First-principles data

formula	symmetry	system	method	result
Ge₂SiN₄	I4̄2d	+1.5% [100] uniaxial strain	PBE	elastic strain energy 1.382 meV per atom; applied uniaxial stress (σ > 0 for tension) 2.800 GPa
Hf₂BiKSe₆	P4/mmm	-	PBE	volume per atom 28.4 Å³/atom